Calculated properties

At the r²SCAN+rVV10 level, the etch step F2(g) → 2 F (together on 1 S) (F2 breaking its F-F bond) on monolayer MoS2 (1.40 nm² slab cell) (remark: not checked against measurements; no saddle was found) shows an E_TS − E_IS of 0.00 eV.
At the HSE06 on r²SCAN geometries level, a Zn atom (bonded to 4 O at 1.92 to 2.08 Å) in amorphous Ga-Zn mixed oxide with a molar Ga-to-Zn ratio of 1:1 (quenched structure 1, no defects) (remark: such values missed their lab check; a learned potential made the glass) shows a ⁶⁷Zn quadrupolar coupling constant C_Q of 20.8 MHz.
According to r²SCAN ΔSCF, a complex of substitutional N and substitutional Si (NGe–SiGe) in diamond-cubic germanium (space group Fd-3m, cubic) (at the measured lattice, charge -1, atom: N with 1 Si at 1.77 Å and 2 Ge at 1.97 to 1.98 Å, part of the defect) (remark: such values missed their lab check; one k-point can split like atoms by about 0.3 eV) has a N 1s core-level shift with respect to N_Ge in the -1 charge state of 0.16 eV, an initial-state contribution to the N 1s core-level shift relative to substitutional N on the Ge site in charge state -1 of 0.02 eV and a final-state screening term in ΔE_B(N 1s) relative to N_Ge(q = -1) of 0.14 eV.
According to r²SCAN, tetragonal SrIn4 (space group I4/mmm, tetragonal) (at the r2SCAN equilibrium geometry) has a Sharvin conductance per unit area through the (001) plane of 0.151 ×10¹⁵ S/m², a Sharvin conductance per unit area through the (100) plane of 0.310 ×10¹⁵ S/m², a Sharvin conductance per unit area through the (110) plane of 0.297 ×10¹⁵ S/m², a Sharvin conductance per unit area through the (101) plane of 0.292 ×10¹⁵ S/m² and a Sharvin conductance per unit area through the (111) plane of 0.289 ×10¹⁵ S/m².
According to rev-vdW-DF2, (CH3)3CN adsorbed on Si-terminated t-MoSi2(112) (remark: this method missed its lab check) has an E_form (ref. CH4(g), NH3(g), H2(g)) of 1.70 eV.
According to CCSD(T)//ωB97X-D3(BJ), F atom loss from gas-phase CF3CH=CF2 to form CF3CHCF (parent molecule: 1,1,3,3,3-pentafluoropropene) (remark: not checked against measurements) has a BDE(0 K) of 5.45 eV.
According to LDA on r²SCAN+rVV10 geometries, a free-standing HfO2 slab (parent phase: monoclinic P21/c, orientation: (-101), cation layers: 8) (under +1.5% biaxial strain, clean surfaces) (remark: not checked against measurements) has a surface energy γ (mean of both faces, relative to the equally strained crystal) of 1.57 J/m2, an energy difference ΔE relative to the undeformed monoclinic (P21/c) bulk crystal of 477.0 meV per cation, a parent-crystal energy at the film's strain, referenced to the bulk monoclinic P21/c phase at zero strain of 38.3 meV per cation and a magnitude of the vacuum-level step across the film of 0.00 eV.
According to B2GP-PLYP-D3(BJ)//ωB97X-D3(BJ), the gas-phase dissociative ionization e⁻ + MoOFCl → MoOCl + F⁺ + 2 e⁻ (remark: not checked against measurements) has a minimum energy thermochemically required for the reaction at 0 K of 23.00 eV.
According to r²SCAN+rVV10, polar orthorhombic (Pca21) ZrO2 with Si on 6.25% of the cation sites ((001) film at -1% biaxial strain, one quasi-random Zr30Si2O64 cell, uniform polarization reversal with oxygen crossing the cation planes, through Pbcm) (remark: this method missed its lab check; real films switch at far lower fields) has an intrinsic coercive field for forward switching, from the steepest slope of the energy path of 18.5 MV/cm and an intrinsic coercive field for backward switching, from the steepest slope of the energy path of 16.1 MV/cm.
At the r²SCAN level, an unsupported 0.72-nm-thick nanosheet with (100) faces, made of cubic Cu (copper) (space group Fm-3m, cubic) (4 atomic planes, ordered array of 7.8 F adatoms per nm² on the upper surface, at 300 K, current flow in the [011] direction) (remark: not checked against measurements) shows a Sharvin conductance per unit width with E_F shifted by -0.2 eV of 7.36 G₀/nm, a Sharvin conductance per unit width with E_F shifted by -0.1 eV of 6.86 G₀/nm, a Sharvin conductance per unit width with E_F shifted by +0.1 eV of 5.23 G₀/nm and a Sharvin conductance per unit width with E_F shifted by +0.2 eV of 4.72 G₀/nm.
At the HSE06 on r²SCAN geometries level, Al2O3 (space group R-3c) (corundum-type structure, in compression along [2-1-10], other stresses relaxed) (remark: not checked against measurements) shows an estimated ideal compressive strength σ_c (stress at the r2SCAN peak strain) of 43.8 GPa.
At the ωB97M-V//ωB97X-D3(BJ) level, gaseous Co(SiCl3)(CO)3 (name: tricarbonyl(trichlorosilyl)cobalt) (remark: not checked against measurements) shows a vertical EA of 1.08 eV.
At the r²SCAN level, a vacancy of O in InGaZnO4 (space group P2/m) (with its cations ordered, on the O site with 1 Ga + 3 In neighbours at a mean 2.15 Å, net spin 0 μB at charge +2 and 1 μB at charge +1, in a metastable form at charge +1) (remark: one charge is never the lowest (negative U); one charge would lose its carrier to a band; this method missed its lab check) shows an ε(+2/+1) − E_v of 1.80 eV and an E_c − ε(+2/+1) of -0.01 eV.
At the rev-vdW-DF2 level, NH3_ads → NH2_ads + H_ads on aluminum-terminated Al3Ti(110) shows a N-H separation at the saddle point for the dissociating bond of 1.57 Å, a TS imaginary mode frequency with a frozen slab (absolute value) of 1232 cm⁻¹, a Bader charge on the adsorbate in the transition state (net) of -0.96 e and a zero-point vibrational energy correction to the forward reaction barrier of -0.24 eV.
According to rev-vdW-DF2, the Al/Ir-terminated (110) face of IrAl with one tantalum atom substituted at a top-layer aluminum site has a signed vertical distance of Ta above the clean slab's top atoms of -0.06 Å, a distance of Ta from the ideal lattice position of 0.06 Å, a closest tantalum–iridium contact distance of 2.65 Å, a closest tantalum–aluminum contact distance of 2.99 Å, an AIM atomic charge q_Ta of 1.38 e and a maximum host-atom displacement of 0.16 Å.
At the r²SCAN+rVV10 level, Pca2₁ ZrO2 with 3.12% Sn on the cation sites (zero stress, single Zr31SnO64 SQS, homogeneous polarization switching via Pbcm, O ions crossing the cation planes) (remark: this method missed its lab check; real films switch at far lower fields) shows an intrinsic coercive field for forward switching, from the steepest slope of the energy path of 13.5 MV/cm and an intrinsic coercive field for backward switching, from the steepest slope of the energy path of 13.5 MV/cm.
At the r²SCAN+rVV10//rev-vdW-DF2 level, SiBr2N(CH3)2* dissociation to N(CH3)2* + SiBr2* on NbSi2(10-12)-Si (remark: not checked against measurements) shows a reaction energy with each species adsorbed separately of 0.13 eV.
At the LAK on r²SCAN geometries level, an In atom (bonded to 6 O; to 5 O without the defect; 2.94 Å from the defect) at an O vacancy (charge +2; the missing O was bonded to 4 In; nearest metals In at 2.1 Å, In at 2.3 Å, In at 2.7 Å, In at 2.9 Å and In at 3.2 Å) in a-In–Ga–Zn–O with cation ratio In:Ga:Zn = 10:1:1 (remark: such values missed their lab check, which had only other elements; a learned potential made the glass) shows a ¹¹⁵In quadrupolar coupling constant C_Q of -220 MHz.
At the r²SCAN level, Si substituting for As at the Ga core of a 30° Shockley partial in cubic GaAs (gallium monoarsenide) (space group F-43m, cubic) (Burgers vector 1/6⟨112⟩, line along ⟨110⟩, glide plane (111), core structure: glide set, with its core atoms paired along the line, one defect per 16.0 Å of line) shows a nearest-neighbor distance of Si in bulk, q = -1 of 2.37 Å and a Löwdin partial charge of Si in the bulk for the -1 charge state of -0.07 e.
According to PBEsol + Boltzmann transport with a constant relaxation time, beta′-AuZn (at the r2SCAN equilibrium geometry) (remark: the same calculation in r2SCAN missed its lab check on Hall coefficients for a constant mean free path; the lattice has imaginary phonons at 295 K in one or more functionals) has an ordinary low-field Hall coefficient R_H at 295 K (negative for electrons) of 0.153 ×10⁻¹⁰ m³/C.
At the GGA-PBEsol level, randomly placed C atoms on Si sites in CoSi2 (space group Fm-3m) (5.8 per 100 lattice sites, or 9% of the Si sites) (remark: many defects may have changed form on relaxing; not fully relaxed) shows a typical nearest-neighbour C–C separation of 3.39 Å, a typical nearest-neighbor distance from C to Co of 1.95 Å, a typical nearest-neighbor distance from C to Si of 2.15 Å, a typical nearest-neighbour Co–Co separation of 3.43 Å, a typical nearest-neighbor distance from Co to Si of 2.24 Å and a typical nearest-neighbour Si–Si separation of 2.53 Å.
At the CCSD(T)//ωB97X-D3(BJ) level, gaseous TaCl3Br (name: bromotrichlorotantalum) (remark: not checked against measurements) shows a vertical IP of 7.41 eV, an adiabatic IE of 7.06 eV and a vertical EA of 1.58 eV.
According to dielectric-dependent range-separated hybrid r²SCAN, Cr_Mo with an adjacent Te vacancy in freestanding single-layer 2H-MoTe2 (remark: the defect holds the carrier little better than the perfect sheet does; such values missed their lab check) has an ε(-1/-2) − E_v of 1.70 eV, an E_c − ε(-1/-2) of 0.21 eV and a CTL (-1/-2) w.r.t. vacuum of -3.70 eV.
At the HSE06 ΔSCF level, an O atom (bonded to 2 Si at 1.61 Å with an angle of 142°; 4.1 Å from the defect's centre; 3.6 Å into the amorphous SiO2 from the interface) at a Si dangling bond (backed by three O) (charge 0; spin moment 1 μB; 4.3 Å into the amorphous SiO2 from the interface) in a stack of SiO2/Si(110) (remark: atoms' shifts narrowly missed their lab check; one small model of the interface; the mean of any spin-split line) shows an O 1s core-level shift (CLS) referenced to the same atom in the defect-free cell of 0.00 eV.